r2SCAN on r2SCAN+rVV10 geometries run on bare Cu(100) surface, surface Cu atom (bonded to 8 Cu, and to N of the adsorbate; 0.3 Å above the adsorbate-free surface's top heavy atom) beside intact adsorbed HfCp(NMe2)3, adsorption density 0.99 nm⁻² finished: atoms-in-molecules (AIM) charge on Cu in the ground state = 0.03 e, final-state Bader charge of Cu, including the core-hole charge = 0.50 e